Task: estimate the r2SCAN, from the optical spectrum result for As1 Mg1 Pd1 (space group #139).
Answer: conduction-electron plasma energy 4.32 eV

Q: What does r2SCAN, from the optical spectrum give for Ni2 P2 Y1 (space group #139)?
A: The conduction-electron plasma energy is 4.25 eV.

Q: What does PBE, from the optical spectrum give for Al2 C4 Zr3 (space group #166) (wavelength: 633, thickness: 10)?
A: The conduction-electron plasma energy is 3.67 eV.

Task: estimate the PBEsol, from the optical spectrum result for BiTe2 (space group P-3m1) (wavelength: 250, thickness: 10).
Answer: conduction-electron plasma energy 7.83 eV

Task: estimate the r2SCAN, from the optical spectrum result for Ba1 Ga2 Pt2 (space group #139).
Answer: conduction-electron plasma energy 5.43 eV

Task: estimate the r2SCAN, from the optical spectrum result for RbCu2S2 (space group Pnnm).
Answer: conduction-electron plasma energy 3.00 eV

Q: What does r2SCAN, from the optical spectrum give for CaHgCd (space group P-6m2)?
A: The conduction-electron plasma energy is 5.17 eV.

Q: What does r2SCAN, from the optical spectrum give for Pd5HgIn4 (space group P4/mmm)?
A: The conduction-electron plasma energy is 6.99 eV.